{"formula": "ZrCoRuSn", "sg": "F-43m", "xc": "r2SCAN", "net moment [μB per atom]": 0.00}
{"formula": "ruthenium chromium silicide Ru2CrSi", "sg": "P4/mmm", "xc": "r2SCAN", "net moment [μB per atom]": 0.00}
{"formula": "bismuth chromium oxide BiCrO3", "sg": "R3m", "xc": "r2SCAN+U", "net moment [μB per atom]": 0.00, "experiment": "BiCrO3 (C2/c): saturation moment per atom = 0.01 μB (in a saturating field, approximate weak net moment of antiferromagnet, below 120 K)"}
{"formula": "barium cobalt oxide Ba2CoO4", "sg": "P21/c", "xc": "r2SCAN+U", "net moment [μB per atom]": 0.00}